First-principles data

[DFT (r2SCAN)] Ru5Pt (space group No. 59), (010)-oriented surface, thickness t = 12.9 Å: surface energy = 3.1 J/m²
[PET-OMat-S (machine-learned potential)] Fe3Co2Ni (space group No. 65), (010)-oriented surface, thickness t = 17.5 Å: surface energy = 2.4 J/m²
[SevenNet-0 (machine-learned potential)] M'-YTaO4, (010)-oriented surface, thickness t = 5.4 Å: surface energy = 0.6 J/m²
[DFT (PBE)] Ga2AlP3 (space group No. 156), (11-20)-oriented surface, thickness t = 9.7 Å: surface energy = 0.8 J/m²
[DFT (r2SCAN)] InGa2As3 (space group No. 36), (010)-oriented surface, thickness t = 10.6 Å: surface energy = 0.6 J/m²
[DFT (PBEsol)] TiO2(B), (100)-oriented surface, thickness t = 11.7 Å: surface energy = 0.8 J/m² [lab value: TiO2 (rutile, P42/mnm): mean surface energy = 2.2 J/m² (calorimetry)]
[WC] Sn2GeSeTe2 (space group No. 156), (11-20)-oriented surface, thickness t = 4.3 Å (remark: doubtful: it includes the strain energy of another functional's geometry): surface energy = 0.3 J/m²
[DFT (LDA)] beta-Sn, (101)-oriented surface, thickness t = 11.3 Å: surface energy = 0.6 J/m² [lab value: Sn (I41/amd): mean surface energy = 0.685 J/m² (solid-vapour, at the melting point)]